Benchmark for montroseite VO(OH)

Density
- calculated, r2SCAN meta-GGA: 3.99 g/cm³
- calculated, r²SCAN+U: 3.96 g/cm³
- calculated, r²SCAN+rVV10: 4.05 g/cm³
- calculated, r²SCAN+U+rVV10: 4.01 g/cm³
- expt.: 4 g/cm³ (montroseite)